DFT results

Task: estimate the DFT-PBE result for ZrSn3S8 (space group R-3m).
Answer: formation energy -0.63 eV per atom